DFT results

Formula, Case, Functional, Remark, Quadrupole interaction constant C_Q of the ⁷¹Ga nucleus [MHz], Asymmetry parameter of the nuclear quadrupole interaction
low-density amorphous structure of InGaZnO₄ at 5.53 grams per cubic centimetre, "Ga atom (neighbours O at 1.83, 1.85, 1.89 and 1.90 Å; nearest metal Ga at 2.66 Å; 2.74 Å from the defect) at an O vacancy (charge +2; the missing O was bonded to 1 In, 2 Ga and 1 Zn; nearest metals In at 2.4 Å, Ga at 2.5 Å, Zn at 2.5 Å, Ga at 2.7 Å and Ga at 3.3 Å)", LAK on r2SCAN geometries, such values missed their lab check; a learned potential made the glass, -22.6, 0.50